DFT results

Task: estimate the HSE06 result for a Ge_Al center in AlSb (aluminum antimonide) (remark: this method missed its lab check on levels).
Answer: zero-phonon line (ZPL) for hole capture at q = 0 1.19 eV, reorganization energy for hole capture by the q = 0 defect 0.16 eV, mean energy of the phonons coupled to hole capture by a centre of charge 0 29 meV, lower bound on the HR factor for hole capture at charge 0 5.4, classical energy barrier for hole capture by multiphonon emission at charge 0 1.70 eV and emission peak energy for radiative hole capture in charge state 0 1.03 eV

Task: estimate the r2SCAN result for an O atom (bonded to 1 Ga and 2 Zn; 2.93 Å from the defect) at an O vacancy holding one H (charge -1; as H on metal; the missing O was bonded to 4 Zn; nearest metals Zn at 1.6 Å, Zn at 1.8 Å, Zn at 1.9 Å, Zn at 2.1 Å and Zn at 2.9 Å) in amorphous Ga-Zn mixed oxide with a molar Ga-to-Zn ratio of 1:2 (remark: such values missed their lab check; a learned potential made the glass; it may ionize in a larger cell; metals trap two of the electrons, and in HSE06 such forms are almost never as stable as charge +1).
Answer: oxygen-17 quadrupolar coupling C_Q 5.42 MHz and ηQ 0.73

Q: What does LAK + Boltzmann transport with a constant relaxation time give for Ni₄Ti₃ [R3̄] (DFT-r2SCAN optimised crystal structure) (remark: the same calculation in r2SCAN missed its lab check on Hall coefficients for a constant mean free path)?
A: The low-field ordinary Hall constant at 295 K for a field applied along the a direction (positive if hole-like) is 1.80 ×10⁻¹⁰ m³/C, the initial slope dρ_H/dB of the ordinary Hall resistivity at 295 K for B ∥ c (negative if electron-like) is -0.217 ×10⁻¹⁰ m³/C and the low-field ordinary Hall constant at 295 K, averaged over field directions (positive if hole-like) is 1.13 ×10⁻¹⁰ m³/C.

Q: What does LDA give for Si-doped monoclinic ZrO₂ (P21/c) with 6.25% of cation sites substituted (polar-phase (001) in-plane lattice, ε∥ = -2%, this phase in its lowest-energy epitaxial orientation, single quasirandom Zr₃₀Si₂O₆₄ supercell) (remark: not checked against measurements; the monoclinic phase is strongly distorted)?
A: The relative energy (polar Pca2_1 film = 0) is -24.4 meV per formula unit.

Q: What does r²SCAN-D4//ωB97X-D3(BJ) give for gaseous ZnMe2(thf) (name: dimethyl(tetrahydrofuran)zinc) (remark: not checked against measurements)?
A: The vertical ionisation energy (VIE) is 8.45 eV and the adiabatic ionization potential is 7.41 eV.

Task: estimate the HSE06-D3(BJ)//r²SCAN+rVV10 result for the reaction O-H* + Ru(PhEt)(Et-chd) → O-Ru(PhEt)(Et-chd·H)* (Ru(PhEt)(Et-chd) = (1-ethyl-1,4-cyclohexadiene)(ethylbenzene)ruthenium) at a full inhibitor layer of (dimethylamino)trimethylsilane (bound by SiMe3(NMe2) + H* → SiC3H9* + C2H7N; 2.8 per nm²) on amorphous SiO₂ with 4.1 OH per 100 Å² of surface (1.45 nm² surface unit cell) (remark: not checked against measurements; a higher saddle may lie on the way; a spectator ligand has slipped on or left its metal; an unconfirmed saddle; crowded by its periodic images; one patch of a glass that a learned potential made; the slab has a lower form).
Answer: energy barrier with respect to the adsorbed state 3.83 eV

Task: estimate the ωB97M-V//ωB97X-D3(BJ) result for the gas-phase dissociation SiF3(OEt)⁺ → SiF3⁺ + OEt (remark: not checked against measurements; a structure keeps a stray imaginary mode).
Answer: D(0 K) 3.64 eV

Q: What does ωB97M-V//ωB97X-D3(BJ) give for Br loss from POBr₂⁺ to give POBr⁺ in the gas phase (remark: not checked against measurements)?
A: The D(0 K) is 3.02 eV.

Q: What does r2SCAN give for interfacial H in the Cu(111)/Ta-TaN(0001) coincidence interface (Ta-terminated TaN, WC structure type) (areal solute density 1/0.66 nm⁻², commensurate 4:3 surface cells, θ = 30°, ε(TaN) = -0.6%, -0.6%) (remark: not checked against measurements; an idealized interface, with no sites tried inside the TaN)?
A: The min E_seg vs. interstitial solute in bulk Cu (E_seg < 0: segregation favored) is -0.62 eV.

Q: What does r²SCAN+rVV10 give for tetragonal ZrO₂ (P42/nmc) (fully relaxed cell)?
A: The mean net Bader charge of Zr is 2.70 e and the mean net Bader charge of O is -1.35 e.

Q: What does HSE06 on r²SCAN geometries give for an In atom (bonded to 6 O; 2.58 Å from the defect) at interstitial H (charge -1; as a hydroxyl; nearest metals Zn at 2.2 Å, Zn at 2.3 Å, In at 2.5 Å, In at 2.6 Å and In at 2.6 Å) in amorphous In-Zn mixed oxide with a molar In-to-Zn ratio of 1:3 (remark: such values missed their lab check, which had only other elements; a learned potential made the glass; it may ionize in a larger cell; metals trap two of the electrons, and in HSE06 such forms are almost never as stable as charge +1; includes a lasting rearrangement of the glass)?
A: The C_Q(¹¹⁵In) is 158 MHz.

Q: What does detailed balance with unit sticking on r²SCAN+rVV10//rev-vdW-DF2 give for CH₃CH(CH₃)NC(CH₃)NC(CH₃)CH₃ on the Al/Ni-terminated (110) surface of NiAl (remark: the same calculation in rev-vdW-DF2 missed its lab check on binding energies)?
A: The log10 k_des(200 °C) in s⁻¹ is 0.7, the log10 k_des(300 °C) in s⁻¹ is 4.2 and the log10 k_des(400 °C) in s⁻¹ is 6.6.

Task: estimate the HSE06 on r²SCAN geometries result for an O atom (neighbours Ga at 1.86 Å (which has 4 O), Zn at 1.97 Å (4 O), In at 2.04 Å (5 O); 3.13 Å from the defect) at an O vacancy (charge 0; the missing O was bonded to 1 In and 2 Ga; nearest metals Ga at 1.5 Å, Ga at 1.6 Å, In at 2.3 Å, Zn at 3.1 Å and Ga at 3.4 Å) in a-In–Ga–Zn–O with cation ratio In:Ga:Zn = 1:1:2 (remark: such values missed their lab check; a learned potential made the glass).
Answer: oxygen-17 quadrupolar coupling C_Q 5.91 MHz and ηQ 0.43

Q: What does ωB97M-V//r²SCAN+rVV10 give for the reaction OH* + benzotriazole → C6H4N3* + H2O on amorphous HfO2 with 6.7 OH per nm² (1.19 nm² cell) (remark: r2SCAN+rVV10 missed its lab check on barriers; a lower path may exist; one patch of a glass that a learned potential made; other bonds change too)?
A: The energy barrier with respect to the adsorbed state is 0.54 eV and the TS energy relative to separated reactants is -1.09 eV.

Q: What does ωB97M-V//ωB97X-D3(BJ) give for the gas-phase dissociative electron attachment e⁻ + Rh(acac)(cod) → Rh(cod)⁻ + acac (acac: acetylacetonato, cod: 1,5-cyclooctadiene) (remark: not checked against measurements; a ground state's spin is unsure)?
A: The 0 K thermochemical limit for the reaction is 4.26 eV.

Q: What does HSE06 on r²SCAN geometries give for a Zn atom (bonded to 4 O and 1 H; to 4 O without the defect; 1.74 Å from the defect) at interstitial H (charge -1; as H on metal; nearest metals Ga at 1.7 Å, Zn at 1.7 Å, Ga at 2.5 Å, Zn at 2.7 Å and Ga at 3.0 Å) in a-In–Ga–Zn–O with cation ratio In:Ga:Zn = 1:2:1 (remark: such values missed their lab check; a learned potential made the glass; usually not the lowest form at this charge; includes a lasting rearrangement of the glass; the sign means little, as η is near 1)?
A: The ⁶⁷Zn quadrupolar coupling constant C_Q is 11.3 MHz.

Task: estimate the ωB97X-D3(BJ) result for gaseous MgH(OMe)⁻ (doublet, anion of: hydrido(methoxo)magnesium).
Answer: distance from central Mg to ligand H 1.778 Å, R_Mg–O 1.866 Å and ∠H–Mg–O 122 deg

Task: estimate the transition-state theory on HSE06-D3(BJ)//r²SCAN+rVV10 result for imidazole adsorbed on amorphous Al₂O₃ with 7.2 OH per 100 Å² of surface (1.11 nm² surface unit cell, gas-phase pressure of 10 Pa) (remark: not checked against measurements; one patch of a glass that a learned potential made; the slab has a lower form).
Answer: lg θeq for molecular adsorption at 250 °C, with no reactions considered -0.1

Task: estimate the r²SCAN+rVV10 result for a free-standing (110) film of 10 cation layers cut from zinc blende (F-43m) AlN (indexed on a 4.4 × 4.4 × 4.4 Å cell, 2×2 cell, with 3 H2O taken up on each face per 54 Å² cell) (remark: not checked against measurements).
Answer: effective coordination number (ECoN) of cation layer 1, counted from the surface (average of the two surfaces) 3.9, effective coordination number (ECoN) of cation layer 2, counted from the surface (average of the two surfaces) 4.0, effective coordination number (ECoN) of cation layer 3, counted from the surface (average of the two surfaces) 4.0, effective coordination number (ECoN) of cation layer 4, counted from the surface (average of the two surfaces) 4.0 and effective coordination number (ECoN) of cation layer 5, counted from the surface (average of the two surfaces) 4.0

Q: What does HSE06 on r²SCAN geometries give for a Ga atom (bonded to 4 O; 3.09 Å from the defect) at interstitial H (charge -1; as H on metal; nearest metals Ga at 1.7 Å, Zn at 1.8 Å, Ga at 3.1 Å, In at 3.4 Å and In at 3.5 Å) in InGaZnO₄ (amorphous, low density, 4.75 g/cm³) (remark: such values missed their lab check; a learned potential made the glass; usually not the lowest form at this charge)?
A: The NQCC C_Q for Ga-71 is 21.9 MHz.

Task: estimate the B2GP-PLYP-D3(BJ)//ωB97X-D3(BJ) result for Br⁺ fragment ion production via e⁻ + TeBr₃ → TeBr₂ + Br⁺ + 2e⁻ in the gas phase (remark: not checked against measurements).
Answer: 0 K thermochemical limit for the reaction 12.79 eV

Task: estimate the r²SCAN+rVV10 result for a T-phase (P42/nmc) Hf₀.₅Zr₀.₅O₂ (100) film with 8 layers of metal ions and vacuum on both sides (indices for lattice parameters 3.6, 3.6 and 5.2 Å, cation planes alternately Hf and Zr, ε_biaxial = -1.5%, pristine surfaces) (remark: not checked against measurements; the film left that phase as it relaxed, and what it became depends on the search).
Answer: average bond length in cation layer 1 from the surface (averaged over both surfaces) 2.101 Å, average bond length in cation layer 2 from the surface (averaged over both surfaces) 2.129 Å, average bond length in cation layer 3 from the surface (averaged over both surfaces) 2.114 Å and average bond length in cation layer 4 from the surface (averaged over both surfaces) 2.123 Å

Task: estimate the ωB97M-V//ωB97X-D3(BJ) result for H⁺ fragment ion production via e⁻ + SiH₂(NH₂)₂ → SiH(NH₂)₂ + H⁺ + 2e⁻ in the gas phase (remark: not checked against measurements).
Answer: 0 K thermochemical limit for the reaction 17.44 eV

Task: estimate the HSE06 result for oxygen vacancy with incorporated nitrogen near the interface of amorphous SiO₂ on amorphous InGaZnO₄, model 2 (1.3 Å from interface 2 on the amorphous InGaZnO₄ side) (remark: one site in one model; a lower structure may be missing; includes a wider rearrangement of the stack; not checked against measurements).
Answer: energy change on passivation, atoms exchanged with N₂ molecules, Fermi level at midgap of amorphous InGaZnO₄ (negative if exothermic) 2.02 eV and energy change on passivation from NH₃, evolving 3/2 H₂, with the Fermi level at midgap of amorphous InGaZnO₄ (exothermic < 0) 3.13 eV

Task: estimate the B2GP-PLYP-D3(BJ)//ωB97X-D3(BJ) result for the gas-phase dissociative ionization e⁻ + GeMe2(NH2) → GeMe(NH2)⁺ + CH3 + 2 e⁻ (remark: not checked against measurements).
Answer: 0 K thermochemical limit for the reaction 9.57 eV

Task: estimate the r²SCAN+rVV10 result for polar orthorhombic (Pca21) HfO2 with uncompensated vacancies on 1.56% of the O sites ((001) film at 0% biaxial strain, Hf32O63 cell, single domain, axis 1 the long one and 3 along the polarization as counted from fluorite).
Answer: piezoelectric tensor component e33 at fixed internal coordinates 0.63 C m⁻², internal-strain contribution to the piezoelectric constant e33 -2.14 C m⁻² and clamped-ion elastic stiffness constant c33 447 GPa

Task: estimate the r²SCAN+rVV10 result for the band of the symmetric Si-H stretch of SiH3 bonded to Si (one mode per cell) at the reacting site before the step SiH3* → SiH* + H2(g) (at two bonded surface atoms (Si-SiH3 and Si-H)) on otherwise H-saturated Si(110) surface (1.3 nm² supercell) (remark: not checked against measurements; this method's intensities are noisy on Si and Ge, and weak ones by twofold or more).
Answer: infrared intensity I⊥ (per cell, field perpendicular to the surface plane) 25 km/mol

Task: estimate the r²SCAN+rVV10 result for layered hexagonal (held flat) GaN with Lu on 8.33% of the cation sites (clamped to the wurtzite phase's (0001) plane at +2% biaxial strain, one quasi-random Ga44Lu4N48 cell) (remark: not checked against measurements).
Answer: ΔE vs. wurtzite film 418.2 meV per formula unit

Task: estimate the RPBE result for palladium at the sigma-3 (110) CSL twist boundary of body-centred cubic Mo (0.84 nm² per solute atom) (remark: only its sign in r2SCAN was checked against measurements).
Answer: Rice-Wang change in cleavage work per impurity atom (negative when embrittling), impurity at its minimum-energy site on either cleaved surface -1.03 eV

Q: What does transition-state theory on rev-vdW-DF2//r²SCAN+rVV10 give for the reaction O-H* + InMe2(dmp) → O-InMe(dmp)* + CH4 (first ligand exchange; dmp = 3-dimethylaminopropyl) on hydroxylated β-Ga2O3(010), with 5.8 terminal OH and 5.8 bridging OH per nm² (1.37 nm² cell) (remark: r2SCAN+rVV10 missed its lab check on barriers; a higher saddle may lie on the way; a lower path may exist)?
A: The log10(k/s⁻¹) from the adsorbed state at 100 °C is 5.5, the log10(k/s⁻¹) from the adsorbed state at 200 °C is 6.9, the log10(k/s⁻¹) from the adsorbed state at 300 °C is 7.8 and the log10(k/s⁻¹) from the adsorbed state at 400 °C is 8.4.

Task: estimate the rev-vdW-DF2 result for the band of the antisymmetric N-H stretch of NH2 bonded to Hf (one mode per cell) at the reacting site after the step N-HfCl3* + NH3 → N-HfCl2(NH2)* + HCl (earlier: HfCl4 binds at N-H and loses Cl as HCl) on (0001) face of beta-Si₃N₄ carrying 6.0 NH₂ sites and 6.0 NH sites per nm² (1.5 nm² supercell) (remark: the product may have lower forms).
Answer: d_avg of the bonds involved in the stretching mode 1.026 Å

Task: estimate the B3LYP-D4/C-PCM result for the third transition state in the aqueous cleavage of the Zr-O bond of Zr(OH)3-OSi(OH)3 (a cluster model of a silicate of Zr) by HF (3 further explicit waters, etchant at 1 mol/L, a path on which the metal first binds the new group; at this point: Zr-O breaks).
Answer: interatomic distance r(Zr-O) for the bond to the departing group 3.149 Å and imag. freq. (abs. value) 76 cm⁻¹